DFT results

DFT (PBEsol) run on MgPb2 in P-6m2, (11-20) surface, 6.9 Å film finished: mean distance to the nearest neighbour = 3.092 Å, distance between the film's outermost nuclei = 4.723 Å, shortest distance between two atoms = 3.049 Å